First-principles data

Q: What does PBE0-D3(BJ) give for the gas-phase reaction CH3CH2NHCH3 → CH3CH2NH + CH3 (remark: not checked against measurements)?
A: The reaction enthalpy at 298 K is 329.9 kJ/mol and the reaction entropy at 298 K and 1 bar is 162 J/(mol K).

Task: estimate the r2SCAN-D4//ωB97X-D3(BJ) result for the ligand redistribution IrH(CO)4(g) + SiH2Cl2(g) → IrCl(CO)4(g) + SiH3Cl(g) (remark: not checked against measurements).
Answer: reaction enthalpy at 298 K 103.1 kJ/mol

Task: estimate the r2SCAN-D4//PBE0-D3(BJ) result for the gas-phase reaction GaCl2(NHEt) → GaCl2(NH2) + C2H4 (remark: not checked against measurements).
Answer: reaction enthalpy at 298 K 72.8 kJ/mol

Task: estimate the rev-vdW-DF2//PBE0-D3(BJ) result for the gas-phase reaction AlH(CH3)F → Al(CH2)F + H2 (remark: not checked against measurements).
Answer: reaction enthalpy at 298 K 280.1 kJ/mol

Q: What does ωB97M(2)//PBE0-D3(BJ) give for the gas-phase reaction As(OEt)3 → As(OH)(OEt)2 + C2H4 (remark: not checked against measurements)?
A: The reaction enthalpy at 298 K is 56.0 kJ/mol.

Q: What does r2SCAN-D4//PBE0-D3(BJ) give for the gas-phase reaction Al(CH3CH(CH2)CH3)2(Me-amd) → Al(CH3NC(CH2)NCH3)(CH3CH(CH2)CH3) + CH3CH(CH3)CH3 (Me-amd: N,N'-dimethylacetamidinate) (remark: not checked against measurements)?
A: The reaction enthalpy at 298 K is 132.2 kJ/mol.

Q: What does rev-vdW-DF2//PBE0-D3(BJ) give for the gas-phase reaction MoOBr3 → MoBr3 + O (remark: not checked against measurements)?
A: The reaction enthalpy at 298 K is 674.1 kJ/mol.

Q: What does ωB97M(2)//PBE0-D3(BJ) give for the gas-phase reaction CH2CHCHCCCH2 → CH2CCCHCCH + H2 (remark: not checked against measurements)?
A: The reaction enthalpy at 298 K is 187.7 kJ/mol.